First-principles data

rev-vdW-DF2 predicts that solid Mg2(C9H21Si2)4 (C9H21Si2 has SMILES C[Si](C)(C)C=C[CH-][Si](C)(C)C) (molecular lattice, space group P21, primitive-cell Z = 2) has an average magnesium–carbon bond length of 2.354 Å, a mean bridged magnesium–magnesium distance of 3.091 Å, a shortest intermolecular C···H distance of 2.74 Å, a shortest intermolecular H···H distance of 2.19 Å and a shortest intermolecular C···C distance of 3.67 Å.